formula	symmetry	system	functional	remark	result	expt.
orthorhombic Ca$_2$Cs$_2$H$_2$Cl$_3$F	Cmcm, No. 63	-	SevenNet-0+D3(BJ) (machine-learned potential)	-	Hill-averaged shear modulus G$_H$ 16.01 GPa; Hill Young's modulus E$_H$ 40.56 GPa; Γ-point frequency of the computational cell's topmost phonon branch 1311 cm-1; configurational energy (Fmmm ordering taken as zero) -3.381 meV per atom; ν$_H$ 0.266; aggregate compressional wave velocity V$_P$ 4.032 km/s	-
rhombohedral AlCo$_8$Nb$_2$Ta	R3m, No. 160	-	LDA	-	near-Fermi-level density of states (DOS, window half-width ≈ 0.4 eV) 1.327 states/eV per atom; maximum spin magnetic moment on a single atom 0.000 Bohr magnetons	-
ScGeBiTe4	-	sheet, +1.5% biaxial strain in its plane	LDA	doubtful	CBM depth below vacuum 5.1 eV	-
cubic Ni$_4$CoHf	F$\bar{4}$3m, No. 216	on the lattice of HfPtNi4	PBEsol+DMFT	-	largest screened d-shell local moment in the paramagnetic phase 1.597 Bohr magnetons; largest instantaneous d-shell magnetic moment 1.842 Bohr magnetons	-
KIrS2	R-3m	-	optB88-vdW	-	m$_e$* 0.41 m0	-
orthorhombic Tl$_2$Ni$_2$Tm$_5$	Pbam, No. 55	-	PBE	-	unit cell dimension a 7.035 Å; b 13.92 Å; c lattice constant 4.301 Å	-
rhombohedral In$_2$LaCsCl$_6$	R3, No. 146	-	HSE06	-	computed lowest direct bandgap 4.665 eV; directionally averaged hole effective mass (harmonic mean) 1.499 m0	-
HfZrIn6	P4/mmm	-	PET-MAD-S 1.6 (machine-learned potential)	-	transverse wave speed c$_T$ in a polycrystalline solid 2.070 km/s; θ$_D$^el 245.0 K	-
monoclinic Zn$_2$CsI$_5$	C2, No. 5	-	PET-OMat-S (machine-learned potential)	-	lowest zone-centre optic mode frequency (negative when imaginary) 18.43 cm-1	-
TiIr	P4/mmm	+3.6% shear strain between [001] and [100]	HSE12s+SOC	-	computed band gap 0.0 eV	unstrained TiIr (phase not stated): band gap = 0 eV (a metal, no gap)
monoclinic Zn$_2$Pb$_2$Se$_3$Te	C2, No. 5	-	MN15-L	-	m$_e$* 0.41 m0	-
V6RuCo	Pm-3	+1% uniaxial strain along [001], other dimensions held	PET-OMat-S (machine-learned potential)	-	total energy per atom referenced to zero strain 1.486 meV per atom; uniaxial stress σ (positive in tension) 3.622 GPa	-
tetragonal LuY$_4$P$_5$	I4/m, No. 87	-	r2SCAN	-	near-Fermi-level density of states (DOS, window half-width ≈ 0.2 eV) 0.075 states/eV per atom	-
tetragonal Fe$_5$USi$_3$	P4/mmm, No. 123	-	PBEsol	doubtful	formation energy per atom -0.5 eV per atom	-
trigonal BeCd$_2$Mg$_3$Se$_6$	P3m1, No. 156	-	PET-OMat-S (machine-learned potential)	without LO-TO splitting	highest phonon wavenumber at q = 0 (without LO–TO splitting) 506 cm-1	-
cubic Ag$_3$Nb	Fm$\bar{3}$m, No. 225	-	r2SCAN	-	near-Fermi-level density of states (DOS, window half-width ≈ 0.2 eV) 0.425 states/eV per atom; mean magnitude of the group velocity on the Fermi surface 3.987 10⁵ m/s; Hill-averaged shear modulus G$_H$ 34.75 GPa; Hill Young's modulus E$_H$ 96.26 GPa; c$_{11}$ 148.5 GPa; c$_{12}$ 135.2 GPa	-